Computed values

Calculations on a surface O atom (bonded to Si, and to C of the adsorbate; 2.1 Å below the adsorbate-free surface's top heavy atom) beside reacted acetone (inserted into a surface Si-O bond) on amorphous SiO2 with 4.1 OH groups/nm² (0.69 nm⁻² coverage) with r2SCAN ΔSCF on r2SCAN+rVV10 geometries (remark: its lab check passed, but had no case like this; one small patch, and a learned potential made the glass; the surface is metastable, as it has a lower form; other products may be lower) yield an O 1s binding energy (referenced to the vacuum level of the adsorbate-free surface, calibrated to one measured line) of 538.12 eV, a XPS chemical shift of O 1s from the substrate component of -0.09 eV, an initial-state O 1s chemical shift referenced to the substrate signal of 0.08 eV and a ΔBE_final(O 1s) vs. substrate peak of -0.17 eV.